| compound | case | functional | result |
|---|---|---|---|
| gaseous IrOF4 | name: tetrafluorooxoiridium | ωB97M-V without VV10//ωB97X-D3(BJ) | magnitude of the dipole moment 0.87 D |
| isolated Ni⁰–Tl⁰ atom pair | lowest state found, positive when the dipole vector (− to +) points toward Tl | scalar-relativistic r²SCAN | μ at 0.35 Å separation -2.44 D; μ at 0.4 Å separation -2.97 D; μ at 0.45 Å separation -0.94 D; μ at 0.5 Å separation -1.03 D; μ at 0.6 Å separation -0.07 D; μ at 0.7 Å separation 0.93 D |
| gaseous IrMe(CO)3 | name: tricarbonyl(methyl)iridium | ωB97M-V without VV10//ωB97X-D3(BJ) | magnitude of the dipole moment 0.16 D |
| gaseous Hf(SiH3)(NMe2)3 | - | PBE0-D3(BJ) | magnitude of the dipole moment 3.90 D; HOMO level -6.31 eV; calculated E_LUMO − E_HOMO 5.91 eV; zero-point vibrational correction 703.4 kJ/mol; standard absolute molar entropy, 298 K 586 J/(mol K); harmonic vibrational frequency of the most intense IR band 2135 cm⁻¹ |
| gaseous cyclo[C(CHCH3)CHCHCHCH] | - | PBE0-D3(BJ) | μD 1.51 D; HOMO energy -6.20 eV; calculated frontier orbital energy gap 4.50 eV; vibrational energy at 0 K 332.2 kJ/mol; S⦵ at 298 K 331 J/(mol K) |
| gaseous BCl2NHN(CH3)2 | - | ωB97X-D3(BJ) | permanent electric dipole moment (μ) 3.67 D |
| gaseous SiH3Br | - | PBE0-D3(BJ) | μD 1.25 D; HOMO energy -8.46 eV; calculated frontier orbital energy gap 7.80 eV; vibrational energy at 0 K 67.2 kJ/mol; S⦵ at 298 K 263 J/(mol K) |
| gaseous Ti(SiH3)Cl3 | name: trichloro(silyl)titanium | ωB97M-V without VV10//ωB97X-D3(BJ) | magnitude of the dipole moment 0.26 D |
| isolated He⁰–Hg⁰ atom pair | lowest state found, positive when the dipole vector (− to +) points toward Hg | scalar-relativistic r²SCAN | μ at 0.35 Å separation -0.25 D; μ at 0.4 Å separation -0.22 D; μ at 0.45 Å separation -1.32 D; μ at 0.5 Å separation -1.29 D; μ at 0.6 Å separation -1.46 D; μ at 0.7 Å separation -1.97 D |
| an isolated pair of neutral Si and Ba atoms | lowest electronic state found, positive if the Ba end is positive | scalar-relativistic r²SCAN | μ at 2 Å separation 6.86 D; μ at 2.2 Å separation 7.59 D; μ at 2.4 Å separation 6.86 D |
| gaseous Pt(C2H5)Cl2I(CO)2 | - | ωB97X-D3(BJ) | permanent electric dipole moment (μ) 3.90 D |
| gaseous BH2(OiPr) | name: isopropoxyborane | ωB97M-V without VV10//ωB97X-D3(BJ) | magnitude of the dipole moment 1.84 D |